Simulation summary

r2SCAN + spin-orbit coupling + Boltzmann transport with a constant mean free path gives tetragonal CdPd5As (space group P4/mmm) (DFT-r2SCAN optimised crystal structure) (remark: the same calculation in r2SCAN missed its lab check) an apparent carrier density from the size of the mean Hall coefficient at 295 K of 2.45 ×10²² cm⁻³ and a Hall mobility at 295 K per nm of mean free path of 1.67 cm²/(V s).
r2SCAN ΔSCF on r2SCAN+rVV10 geometries gives a surface Ta atom (bonded to 5 N, and to N of the adsorbate; 0.5 Å below the adsorbate-free surface's top heavy atom) beside reacted SiMe3(NHSiMe3) (split into C3H10NSi (on Ta) and C3H9Si (on Ta)) on clean, distorted cubic TaN(100) surface (adsorbed at an areal density of 0.65/nm²) (remark: its lab check passed, but had no case like this; the thin slab distorts; the surface is metastable, as it has a lower form; the slab is probably too thin, so it may be 0.4 eV off; its calibration, in a metal, may not carry over; other products may be lower) a core-level Ta 4f7/2 binding energy (from the Fermi level, calibrated to one measured line) of 24.11 eV.
a collision-limit estimate on ωB97M-V//PBE0-D3(BJ) gives the gas-phase reaction Ge(NH2)2 → Ge(NH2) + NH2 (remark: not checked against measurements) a log10 of an upper bound on the high-pressure rate constant in s⁻¹ (200 °C) of -21.1, a log10 of an upper bound on the high-pressure rate constant in s⁻¹ (300 °C) of -14.4 and a log10 of an upper bound on the high-pressure rate constant in s⁻¹ (400 °C) of -9.7.
r2SCAN meta-GGA gives Si3Ge (P-4m2) doped with boron to 3.8×10²⁰ cm⁻³ (3.12% of the germanium sites) (ordered-alloy model without spin-orbit coupling, periodic arrangement of neutral dopant atoms, undoped bulk r2SCAN cell dimensions) (remark: the same calculation in HSE06 missed its lab check) a theoretical change in the band gap (undoped host with as many holes in jellium) of 0.008 eV, an optical effective mass (undoped host with as many holes in jellium) of 0.324 m_e and a unscreened plasma energy (undoped host with as many holes in jellium) of 1.27 eV.
DFT (PBEsol) predicts that the band of the antisymmetric deformation of CH3 bonded to C (2 modes per cell) at the reacting site after the step Si-H* + Si(nPr)(OMe)3 → Si-Si(nPr)(OMe)2* + MeOH on H-terminated Si(100)-(2×1) (one H per dimer atom) (cell area 1.2 nm²) (remark: not checked against measurements; the product may have lower forms) has an infrared intensity (per cell, field normal to the surface) of 2.8 km/mol.
r2SCAN+rVV10 gives the band of the O-H stretch of weakly hydrogen-bonded OH bonded to Hf (the lower in wavenumber of 2 such; one mode per cell) at the reacting site after the step O-H* + HfI4 → O-HfI3* + HI on hydroxylated monoclinic HfO2(-111), with 2.3 terminal OH and 2.3 bridging OH per nm² (1.3 nm² cell) (remark: the product may have lower forms) a mean length of the stretching bonds of 0.967 Å, a Cartesian force constant between the bond's two atoms (along the bond) of 46.5 eV/Å² and a hydrogen-bond length from H to I of 2.71 Å.
transition-state theory on optB88-vdW//r2SCAN+rVV10 predicts that dicobalt hexacarbonyl tert-butylacetylene adsorbed on bare Ru(0001) (1.01 nm² cell, gas at 10 Pa) (remark: not checked against measurements; the adsorbed molecule has a nearly broken bond) has a log10 of the equilibrium fractional coverage by the intact molecule, ignoring reactions (250 °C) of 0.0.
B2GP-PLYP-D3(BJ)//ωB97X-D3(BJ) predicts that I atom elimination from BiI2 upon gas-phase electron capture to leave the BiI⁻ anion (remark: not checked against measurements; a ground state's spin is unsure) has a thermochemical threshold energy at 0 K of 0.05 eV.
harmonic transition-state theory on optB88-vdW//rev-vdW-DF2 gives the decomposition of adsorbed Mo(N(CH3)2)4 to adsorbed Mo(CH3NCH2)(N(CH3)2)3 and adsorbed H on molybdenum (110) precovered with 14.3 silicon atoms per square nanometer (surface cell area 1.75 nm²) (remark: the same calculation in rev-vdW-DF2 missed its lab check on clean surfaces' barriers; includes a transfer of charge that depends on the cell, and is probably overstated) a log10 of the forward rate constant in s⁻¹ (200 °C) of 6.2, a log10 of the forward rate constant in s⁻¹ (300 °C) of 7.3 and a log10 of the forward rate constant in s⁻¹ (400 °C) of 8.0.
HSE06 hybrid DFT gives Te_S in free-standing monolayer 1T-PtS2 (remark: such sites, shapes and spins missed their lab check) a net spin moment (charge +1) of 1 μB, a distance from the Te atom to its nearest neighbour, Pt (charge +1) of 2.62 Å, a Bader charge of the Te atom (charge +1) of 0.46 e, a net spin moment (charge 0) of 0.0 μB, a distance from the Te atom to its nearest neighbour, Pt (charge 0) of 2.62 Å and a Bader charge of the Te atom (charge 0) of 0.39 e.
LC-ωPBE-D3(BJ)/SMD//B3LYP-D4 with no outer waters and a literature proton hydration energy gives the aqueous ligand substitution [Mo(OH)4(H2O)2] + H⁺ + Cl⁻ → [MoCl(OH)3(H2O)2] + H2O (remark: not checked against measurements, and ωB97M-V/SMD's mean absolute error on binding constants is 8.1 log units) a log10 of the equilibrium constant at 25 °C of 15.5.
rev-vdW-DF2 predicts that Ir(acac)(CO)2 adsorbed on Ir(111) precovered with 2.5 acac per nm² (1.61 nm² cell, acac: acetylacetonate) (remark: this method missed its lab check on clean surfaces) has an adsorption energy (negative if bound) of -1.48 eV and a change in adsorption energy from the clean surface (positive if weaker) of 1.51 eV.
rev-vdW-DF2 gives one Cu dopant at a first-layer Rh lattice site of the Rh(110) slab (remark: this method missed its lab check on pure metals) a substitution energy (Cu taken from solid Cu, Rh returned to solid Rh) of -0.31 eV and a segregation energy (from the like site 5.2 Å deep, negative if this site is favored) of -0.61 eV.
HSE06 hybrid DFT gives the near-interface arsenic dangling bond (backed by two gallium atoms and one aluminum atom) in a stack of Al2O3 on arsenic-terminated GaAs(001) (1.0 Å into the GaAs from interface 2, the lower As-terminated (001) face of GaAs against Al2O3, total charge 0, reaction: among the atoms of As• + HF, a step that breaks As-H and Al-F and forms As-H and Al-F) (remark: one path at one site in one model; the dangling bond's spin starts on another atom; an end point may not be fully relaxed; not checked against measurements) an energy of the initial state relative to the neutral passivated site alone and a free H atom of -2.96 eV and an energy of the final state relative to the neutral passivated site alone and a free H atom of -1.87 eV.
r2SCAN meta-GGA gives Re at the coincidence boundary between Mo (110) and Ru (0001) (areal solute density 1/1.05 nm⁻², commensurate 15:16 surface cells, θ = 24.7°, ε(Ru) = 3%, 0.9%) (remark: not checked against measurements; an idealized interface, with no sites tried inside the Ru) a segregation energy from a substitutional site in bulk Mo (negative if bound) (most stable site) of -0.11 eV.
ωB97M-V//ωB97X-D3(BJ) predicts that gaseous OsBr⁺ (cation of: osmium monobromide) has a ground-state spin multiplicity of 5.
ωB97X-D3(BJ) predicts that gaseous BuPO3H2 (name: butylphosphonic acid) has a Hirshfeld charge on the CH3 group of 0.01 e, a least positive Hirshfeld charge on one CH2 group of 0.01 e, a most positive Hirshfeld charge on one CH2 group of 0.03 e, a Hirshfeld charge on the P atom of 0.49 e, a Hirshfeld charge on each OH group of -0.05 e and a Hirshfeld charge on the O atom that bears no H of -0.44 e.
rev-vdW-DF2 gives subsurface interstitial H under the Ni-terminated δ-Ni2Si(100) surface (axes b < a < c, 1.9 H atoms/nm², most stable site 2.15 to 4.3 Å deep) (remark: this method missed its lab check on pure metals) an energy relative to H on the surface of 1.16 eV.
r2SCAN-D4/SMD//B3LYP-D4 gives Si–O scission in SiO2 by F⁻(aq) with NH4⁺(aq) (cluster model: SiF3-OSi(OH)3) (associative route in 1 M pre-associated etchant with 3 extra explicit solvent waters) (remark: this method missed its lab check) a Gibbs energy of the fourth intermediate relative to the separated reactants (adduct, 25 °C) of -10.6 kJ/mol, a Gibbs energy of the fifth transition state relative to the separated reactants (Si-O breaks, 25 °C) of -8.8 kJ/mol and a Gibbs energy of the product complex relative to the separated reactants (25 °C) of -35.0 kJ/mol.
HSE06+rVV10 on r2SCAN+rVV10 geometries gives single K atom on freestanding 1H-phase MoSe2 monolayer with two Se vacancies on opposite faces at nearest sites (remark: not checked against measurements; the highest hop lies on one face, not in the crossing; assumes that the spin changes freely) a barrier to pass through the sheet from where it lands of 3.69 eV.
ωB97M-V//ωB97X-D3(BJ) gives gaseous S2F2 (name: disulfur difluoride) (remark: not checked against measurements) an anion vertical detachment energy of 3.22 eV.
rev-vdW-DF2 gives cyclo[CH2CH2CH2CH2CH2] adsorbed on Al/Ni-terminated NiAl(110) a zero-point energy change on adsorption of -0.01 eV, a net Bader charge on the adsorbate of -0.08 e, a work function change on adsorption (one adsorbate per 0.94 nm²) of -0.24 eV and a highest harmonic wavenumber of the adsorbate of 2990 cm-1.
DLPNO-CCSD(T)/CBS//B3LYP-D4 plus ωB97M-V/SMD solvation with no outer waters predicts that [Bi(H2O)8]³⁺(aq) + NH3(aq) ⇌ [Bi(NH3)(H2O)7]³⁺(aq) + H2O (remark: the same calculation in ωB97M-V/SMD missed its lab check; the method's mean absolute error on like measurements is 9.5 log units) has a log10 of the binding constant at 25 °C of 4.9.
DD-RSH-CAM gives barium-site arsenic (As(Ba)) in tetragonal barium titanate (remark: the perfect host is probably unstable at 0 K; a further charge may be stable) a lowest stable charge of 0.00 e.